DFT results

[HSE06+D3(BJ)] β-AuSe (space group C2/m), +1% uniaxial strain along [001]: E_strain = 0.212 meV atom⁻¹, uniaxial normal stress (compression negative) = 0.288 GPa